Computed values

Compound; Symmetry; Case; Method; Magnetic moment [Bohr magnetons per atom]
infinite-layer CaCoO2; P4/mmm; uniaxial strain ε = -1% along [100]; DFT (PBEsol); 0.5
V9GaGe2 (vanadium gallium germanide); Pmmm; -; DFT (PBE); 0.1
Fe2CoPt; Pmm2; +1.6% biaxial strain in the (001) plane, other dimensions held; DFT (PBE); 2.0
LiMn2Te4 (lithium manganese telluride); Fd-3m; magnetic moments reversed on every other (001) plane; DFT (r2SCAN); 0.0